crystal	symmetry	case	functional	result
La3GaC	Pm-3m, #221	-	r2SCAN meta-GGA	density of states within about 0.2 eV of the Fermi level 0.618 states/eV per atom; shear modulus (Hill average) 38.24 GPa; Young's modulus (Hill average) 94.26 GPa; elastic constant C11 116.5 GPa; elastic constant C12 29.78 GPa; elastic constant C44 35.17 GPa
Pt5Pb3	Cmmm, #65	lattice fixed to that of Rh5Pb3	DFT-LDA	density of states within about 0.2 eV of the Fermi level 0.662 states/eV per atom
WTiSi3C5	P3m1	-	WC	density of states within about 0.2 eV of the Fermi level 0.336 states/eV per atom
Heusler ScCu2In	-	-	WC	density of states within about 0.2 eV of the Fermi level 0.373 states/eV per atom; mean Fermi velocity 6.063 10⁵ m/s